With r2SCAN+rVV10, we obtain for a surface Co atom (bonded to 9 Co, and to Cl and Mo of the adsorbate; 0.1 Å above the adsorbate-free surface's top heavy atom; one of 2 alike) beside the adsorbed product of the step MoCl3* → MoCl2* + Cl* (earlier: MoCl5 dissociates at its bond to Cl, then the fragment gives Cl to the face) on clean Co(0001) surface (coverage 1.19 per nm²) (remark: the product may have lower forms) a shortest Co–Co bond of 2.41 Å, a longest Co–Co bond length of 2.53 Å, a bond length between surface Co and adsorbate Cl of 2.55 Å and a bond length between surface Co and adsorbate Mo of 2.78 Å.